Ru2CoCuAl2 [P4/mmm, #123], (1 1 0) surface, 6.1 Å film / PBEsol (remark: doubtful) / density of states within about 0.2 eV of the Fermi level: 1.183 states/eV per atom
Sc2HfIr3 [P4/mmm, #123], (1 0 1) surface, 11.9 Å film / PBEsol / density of states within about 0.2 eV of the Fermi level: 0.504 states/eV per atom
Hf2NbGa [P4/mmm] / r²SCAN / density of states within about 0.2 eV of the Fermi level: 0.932 states/eV per atom / mean Fermi velocity: 3.876 10⁵ m/s
MnAuAg [I4mm, #107] / HSE06 / density of states within about 0.2 eV of the Fermi level: 0.295 states/eV per atom / spin polarisation near the Fermi level: -20.91 % / largest spin moment on one atom: 4.351 μB
Ta2VMo3 [P4/mmm, #123] / HSE06 / density of states within about 0.2 eV of the Fermi level: 0.627 states/eV per atom
BaMg3 [P6_3/mmc, #194] / r²SCAN / density of states within about 0.2 eV of the Fermi level: 0.895 states/eV per atom
TiMo6 [Fmmm, #69], (1 0 0) surface, 4.7 Å film / r²SCAN / density of states within about 0.2 eV of the Fermi level: 0.914 states/eV per atom
Zr3PdZn2 [P4/mmm, #123] / PBEsol / density of states within about 0.2 eV of the Fermi level: 0.770 states/eV per atom / shear modulus (Hill average): 32.87 GPa / Young's modulus (Hill average): 90.82 GPa / elastic constant C11: 147.4 GPa / elastic constant C12: 121.9 GPa / elastic constant C13: 114.4 GPa
YbSn3 [Pm-3m, #221], (1 1 1) surface, 8.0 Å film / r²SCAN / density of states within about 0.2 eV of the Fermi level: 0.546 states/eV per atom
MnFeSn4 [I422, #97] / LDA / density of states within about 0.2 eV of the Fermi level: 0.664 states/eV per atom / spin polarisation near the Fermi level: -40.38 % / largest spin moment on one atom: 1.844 μB
VPd5 [Cmmm, #65], (0 1 0) surface, 17.1 Å film / r2SCAN+rVV10 / density of states within about 0.2 eV of the Fermi level: 0.970 states/eV per atom / spin polarisation near the Fermi level: 40.09 % / largest spin moment on one atom: 1.550 μB
AlP3 [R-3m, #166] / v2-sregTM / density of states within about 0.2 eV of the Fermi level: 0.048 states/eV per atom